First-principles data

fcc Rh Σ3(111)[1-10] symmetric tilt GB (coherent twin) with Ru solute, substituted for Rh, areal solute concentration 1.33 atoms/nm² by PBEsol + Landauer transport (remark: the same calculation in r2SCAN missed its lab check on pure metals' clean boundaries; the solute hardly binds there; the solute's site lies off the boundary plane; may not be converged) -> segregation-induced change in GB specific resistance 0.0114 fΩ m², area-specific resistance 0.0893 fΩ m², average reflection probability R 16.4 %, Landauer conductance per unit area 1.838 ×10¹⁵ S/m²
N at the Σ7 (321)[-111] symmetric tilt grain boundary in bcc W, interstitial, 5.32 solute atoms per nm² by LAK + Landauer transport (remark: the same calculation in r2SCAN missed its lab check on pure metals' clean boundaries; may not be converged) -> segregation-induced change in GB specific resistance 0.38 fΩ m², area-specific resistance 1.76 fΩ m², average reflection probability R 56.1 %, Landauer conductance per unit area 0.3189 ×10¹⁵ S/m²